First-principles data

We ran LDA on Ti6Si6C11As in Cm (long dopant–dopant distance) and found that its calculated max. energy gap near EF is 0.711 eV and its calculated occupied-unoccupied gap is 0.047 eV.
We ran PBE on the (001) surface plane of titanium nitride (TiN) (thickness t = 16.8 Å) and found that its E_vac − EF is 2.9 eV. As measured, TiN (Fm-3m) has a work function of 3.75 eV.
We ran r²SCAN on LaSbO4 in Cmc21 and found that its mean atomic volume is 14 Å³/atom.
We ran RPBE+D3 on substitutional iodine in sulfur (S) in P3_221 (site fraction 1/27) and found that its total magnetization of the cell is 1 μB and its maximum atom-resolved spin moment is 0.163 μB.
We ran r²SCAN+D3(BJ) on WMoVS6 in Cm and found that its cell parameter a is 12.12 Å, its lattice parameter b is 3.174 Å, its lattice parameter c is 9.468 Å, its crystal density is 5.526 g/cm3, its average nearest-neighbor distance is 2.368 Å and its lattice parameter β (conventional cell) is 120.4 deg.
We ran LDA on a sheet of GaSbTe3 in R3m (1 layer) and found that its cleavage energy is 0.3 J/m^2.
We ran HSE06@PBE on GeSiO4 in C2221 and found that its calculated smallest valence-to-conduction band gap at the same k-point is 6.302 eV.
We ran PBE+D3(BJ) on a 2D sheet of ScSbSeTe2 in R3m (1 layer thick) and found that its cleavage energy is 0.6 J/m^2.